Computed values

r2SCAN predicts that hexagonal YAuZn₄ in P6̄m2 (remark: metallic, and in good metals electrons carry most of the heat) has a B/G of 2.10, a longitudinal speed of sound of 4.36 km s⁻¹, a transverse speed of sound of 2.35 km s⁻¹, a Debye-averaged speed of sound of 2.62 km s⁻¹, a Debye temperature of 302 K and a theoretical minimum κ_L of 0.75 W/m-K.

r2SCAN predicts that tetragonal HfPd₂Ag in P4/mmm (remark: metallic, and in good metals electrons carry most of the heat) has a B/G of 2.75, a longitudinal speed of sound of 4.36 km s⁻¹, a transverse speed of sound of 2.16 km s⁻¹, a Debye-averaged speed of sound of 2.42 km s⁻¹, a Debye temperature of 281 K and a theoretical minimum κ_L of 0.73 W/m-K.

r2SCAN predicts that orthorhombic Zr₃Rh₂Cu in Cmmm (remark: metallic, and in good metals electrons carry most of the heat) has a B/G of 4.10, a longitudinal speed of sound of 4.95 km s⁻¹, a transverse speed of sound of 2.12 km s⁻¹, a Debye-averaged speed of sound of 2.40 km s⁻¹, a Debye temperature of 275 K and a theoretical minimum κ_L of 0.76 W/m-K.

r2SCAN gives monoclinic Na₂Ba₂B₁₀O₁₇(OH)₂ in C2 a B/G of 2.12, a longitudinal speed of sound of 6.43 km s⁻¹, a transverse speed of sound of 3.46 km s⁻¹, a Debye-averaged speed of sound of 3.86 km s⁻¹, a Debye temperature of 531 K and a theoretical minimum κ_L of 1.6 W/m-K.

r2SCAN gives triclinic Ba₈Bi₄O₁₇ in P1 a B/G of 2.42, a longitudinal speed of sound of 4.20 km s⁻¹, a transverse speed of sound of 2.17 km s⁻¹, a Debye-averaged speed of sound of 2.43 km s⁻¹, a Debye temperature of 274 K and a theoretical minimum κ_L of 0.68 W/m-K.

r2SCAN+rVV10 predicts that orthorhombic AuAsTe in Pca2₁ has a B/G of 2.02, a longitudinal speed of sound of 2.78 km s⁻¹, a transverse speed of sound of 1.52 km s⁻¹, a Debye-averaged speed of sound of 1.70 km s⁻¹, a Debye temperature of 171 K and a theoretical minimum κ_L of 0.37 W/m-K.

r2SCAN+rVV10 predicts that monoclinic Ba₂InTaS₆ in P2₁/c has a B/G of 2.63, a longitudinal speed of sound of 4.62 km s⁻¹, a transverse speed of sound of 2.32 km s⁻¹, a Debye-averaged speed of sound of 2.60 km s⁻¹, a Debye temperature of 268 K and a theoretical minimum κ_L of 0.62 W/m-K.

r2SCAN predicts that rhombohedral CaLa₂Ni₃Pt₆ in R3̄m (remark: metallic, and in good metals electrons carry most of the heat) has a B/G of 2.63, a longitudinal speed of sound of 4.23 km s⁻¹, a transverse speed of sound of 2.12 km s⁻¹, a Debye-averaged speed of sound of 2.38 km s⁻¹, a Debye temperature of 271 K and a theoretical minimum κ_L of 0.69 W/m-K.

r2SCAN gives rhombohedral YSc₄Al₂ in R3̄m (remark: metallic, and in good metals electrons carry most of the heat) a B/G of 1.63, a longitudinal speed of sound of 5.94 km s⁻¹, a transverse speed of sound of 3.45 km s⁻¹, a Debye-averaged speed of sound of 3.83 km s⁻¹, a Debye temperature of 402 K and a theoretical minimum κ_L of 0.89 W/m-K.

r2SCAN gives Ba2YCu5S6 in C2/m a B/G of 1.86, a longitudinal speed of sound of 4.54 km s⁻¹, a transverse speed of sound of 2.55 km s⁻¹, a Debye-averaged speed of sound of 2.83 km s⁻¹, a Debye temperature of 310 K and a theoretical minimum κ_L of 0.72 W/m-K.

r2SCAN+U gives perovskite FeTiO₃ in Pnma a B/G of 2.24, a longitudinal speed of sound of 8.33 km s⁻¹, a transverse speed of sound of 4.41 km s⁻¹, a Debye-averaged speed of sound of 4.93 km s⁻¹, a Debye temperature of 677 K and a theoretical minimum κ_L of 2.0 W/m-K.

r2SCAN gives monoclinic AgMg(SO₄)₂ in P2₁/c a B/G of 1.75, a longitudinal speed of sound of 5.52 km s⁻¹, a transverse speed of sound of 3.14 km s⁻¹, a Debye-averaged speed of sound of 3.49 km s⁻¹, a Debye temperature of 448 K and a theoretical minimum κ_L of 1.2 W/m-K.

r2SCAN gives triclinic MgMoO₄·H₂O in P1̄ a B/G of 1.70, a longitudinal speed of sound of 5.50 km s⁻¹, a transverse speed of sound of 3.16 km s⁻¹, a Debye-averaged speed of sound of 3.51 km s⁻¹, a Debye temperature of 459 K and a theoretical minimum κ_L of 1.3 W/m-K.

r2SCAN gives tetragonal VW₄Cr₃ in P4/mmm (remark: metallic, and in good metals electrons carry most of the heat) a B/G of 2.29, a longitudinal speed of sound of 5.69 km s⁻¹, a transverse speed of sound of 2.99 km s⁻¹, a Debye-averaged speed of sound of 3.34 km s⁻¹, a Debye temperature of 414 K and a theoretical minimum κ_L of 1.1 W/m-K.

r2SCAN predicts that tetragonal BiAlCrO₆ in P4₂nm has a B/G of 2.33, a longitudinal speed of sound of 7.00 km s⁻¹, a transverse speed of sound of 3.65 km s⁻¹, a Debye-averaged speed of sound of 4.09 km s⁻¹, a Debye temperature of 555 K and a theoretical minimum κ_L of 1.7 W/m-K.

r2SCAN predicts that rhombohedral La₃Ni₇Cu₂ in R3̄m (remark: metallic, and in good metals electrons carry most of the heat) has a B/G of 3.39, a longitudinal speed of sound of 4.40 km s⁻¹, a transverse speed of sound of 2.02 km s⁻¹, a Debye-averaged speed of sound of 2.28 km s⁻¹, a Debye temperature of 274 K and a theoretical minimum κ_L of 0.76 W/m-K.

r2SCAN predicts that trigonal AgPdAsO₆ in P3̄1c has a B/G of 2.22, a longitudinal speed of sound of 5.92 km s⁻¹, a transverse speed of sound of 3.14 km s⁻¹, a Debye-averaged speed of sound of 3.51 km s⁻¹, a Debye temperature of 471 K and a theoretical minimum κ_L of 1.4 W/m-K.

r2SCAN predicts that orthorhombic Ta₂Pt₃Se₈ in Pbam has a B/G of 1.61, a longitudinal speed of sound of 2.54 km s⁻¹, a transverse speed of sound of 1.48 km s⁻¹, a Debye-averaged speed of sound of 1.64 km s⁻¹, a Debye temperature of 171 K and a theoretical minimum κ_L of 0.37 W/m-K.

r2SCAN gives tetragonal Sc₂MgPt₃ in P4/mmm (remark: metallic, and in good metals electrons carry most of the heat) a B/G of 3.59, a longitudinal speed of sound of 4.12 km s⁻¹, a transverse speed of sound of 1.86 km s⁻¹, a Debye-averaged speed of sound of 2.09 km s⁻¹, a Debye temperature of 242 K and a theoretical minimum κ_L of 0.66 W/m-K.

r2SCAN gives tetragonal SrCaGa₂N₂ in P4mm (remark: metallic, and in good metals electrons carry most of the heat) a B/G of 1.74, a longitudinal speed of sound of 5.22 km s⁻¹, a transverse speed of sound of 2.98 km s⁻¹, a Debye-averaged speed of sound of 3.31 km s⁻¹, a Debye temperature of 381 K and a theoretical minimum κ_L of 0.93 W/m-K.

r2SCAN+U predicts that Zn2CoF6 in R3 has a B/G of 2.41, a longitudinal speed of sound of 4.82 km s⁻¹, a transverse speed of sound of 2.49 km s⁻¹, a Debye-averaged speed of sound of 2.79 km s⁻¹, a Debye temperature of 359 K and a theoretical minimum κ_L of 1.0 W/m-K.

r2SCAN gives Ba2Au3Al4Sn in P-4m2 (remark: metallic, and in good metals electrons carry most of the heat) a B/G of 2.26, a longitudinal speed of sound of 3.76 km s⁻¹, a transverse speed of sound of 1.99 km s⁻¹, a Debye-averaged speed of sound of 2.22 km s⁻¹, a Debye temperature of 231 K and a theoretical minimum κ_L of 0.53 W/m-K.

r2SCAN+U gives triclinic Mn₇(HPO₄)₄(PO₄)₂ in P1̄ a B/G of 2.37, a longitudinal speed of sound of 6.55 km s⁻¹, a transverse speed of sound of 3.40 km s⁻¹, a Debye-averaged speed of sound of 3.81 km s⁻¹, a Debye temperature of 509 K and a theoretical minimum κ_L of 1.5 W/m-K.

r2SCAN predicts that tetragonal CaMg₆Zr in P4/mmm (remark: metallic, and in good metals electrons carry most of the heat) has a B/G of 1.66, a longitudinal speed of sound of 5.61 km s⁻¹, a transverse speed of sound of 3.24 km s⁻¹, a Debye-averaged speed of sound of 3.60 km s⁻¹, a Debye temperature of 370 K and a theoretical minimum κ_L of 0.80 W/m-K.

r2SCAN predicts that tetragonal ZrMn₂Al₅ in I4/mmm (remark: metallic, and in good metals electrons carry most of the heat) has a B/G of 1.08, a longitudinal speed of sound of 7.01 km s⁻¹, a transverse speed of sound of 4.51 km s⁻¹, a Debye-averaged speed of sound of 4.96 km s⁻¹, a Debye temperature of 594 K and a theoretical minimum κ_L of 1.4 W/m-K.

r2SCAN gives hexagonal LaMoGe₃ in P6₃/mmc (remark: metallic, and in good metals electrons carry most of the heat) a B/G of 1.54, a longitudinal speed of sound of 5.36 km s⁻¹, a transverse speed of sound of 3.16 km s⁻¹, a Debye-averaged speed of sound of 3.50 km s⁻¹, a Debye temperature of 385 K and a theoretical minimum κ_L of 0.89 W/m-K.

r2SCAN predicts that tetragonal MgZrPd₂Cu₂Al₂ in P4̄m2 (remark: metallic, and in good metals electrons carry most of the heat) has a B/G of 3.29, a longitudinal speed of sound of 5.11 km s⁻¹, a transverse speed of sound of 2.38 km s⁻¹, a Debye-averaged speed of sound of 2.68 km s⁻¹, a Debye temperature of 321 K and a theoretical minimum κ_L of 0.89 W/m-K.

r2SCAN gives Rb2Cr2UO10 in P-1 a B/G of 2.00, a longitudinal speed of sound of 2.76 km s⁻¹, a transverse speed of sound of 1.51 km s⁻¹, a Debye-averaged speed of sound of 1.69 km s⁻¹, a Debye temperature of 192 K and a theoretical minimum κ_L of 0.47 W/m-K.

r2SCAN predicts that orthorhombic La₂Cu₂O₅ in Pbam has a B/G of 2.22, a longitudinal speed of sound of 5.49 km s⁻¹, a transverse speed of sound of 2.91 km s⁻¹, a Debye-averaged speed of sound of 3.25 km s⁻¹, a Debye temperature of 418 K and a theoretical minimum κ_L of 1.2 W/m-K.

r2SCAN predicts that rhombohedral Y₂PtAl₆Si₄ in R3̄m (remark: metallic, and in good metals electrons carry most of the heat) has a B/G of 1.68, a longitudinal speed of sound of 6.24 km s⁻¹, a transverse speed of sound of 3.59 km s⁻¹, a Debye-averaged speed of sound of 3.99 km s⁻¹, a Debye temperature of 442 K and a theoretical minimum κ_L of 1.0 W/m-K.

r2SCAN predicts that rhombohedral Cr₇Mn in R3̄m (remark: metallic, and in good metals electrons carry most of the heat) has a B/G of 0.75, a longitudinal speed of sound of 5.85 km s⁻¹, a transverse speed of sound of 4.05 km s⁻¹, a Debye-averaged speed of sound of 4.41 km s⁻¹, a Debye temperature of 555 K and a theoretical minimum κ_L of 1.4 W/m-K.

r2SCAN+rVV10 gives C4H16N2O8S2Zn in C2/m a B/G of 3.12, a longitudinal speed of sound of 3.87 km s⁻¹, a transverse speed of sound of 1.84 km s⁻¹, a Debye-averaged speed of sound of 2.07 km s⁻¹, a Debye temperature of 294 K and a theoretical minimum κ_L of 0.96 W/m-K.